Calculated properties

* monoclinic Na3YLu2S6 (#12): PET-OMAD-S (machine-learned potential) Voigt–Reuss–Hill shear modulus 24.74 GPa, Young's modulus E in the Hill approximation 62.32 GPa, max. Γ phonon freq. (computed cell) 262.4 cm-1, mixing energy relative to NaYS2 and NaLuS2 in the R-3m structure 5.628 meV per atom, Hill-averaged Poisson ratio 0.260, speed of sound (longitudinal, polycrystalline) 4.113 km s⁻¹